First-principles data

bare, unpassivated (110) RuAl, surface Ru atom (bonded to H, 6 Al and 4 Ru; level with the adsorbate-free surface's top heavy atom; one of 2 alike) beside reacted SiH2Cl2 (split into ClSi (on Ru), 2 × H (on Ru) and Cl (on Al and Ru)), adsorbate coverage of 1.00 per nm² by r2SCAN ΔSCF on r2SCAN+rVV10 geometries (remark: its lab check passed, but had no case like this; other products may be lower) => Ru 3d5/2 core-level shift with respect to the substrate line -0.05 eV, initial-state Ru 3d5/2 chemical shift referenced to the substrate signal 0.04 eV, ΔBE_final(Ru 3d5/2) vs. substrate peak -0.09 eV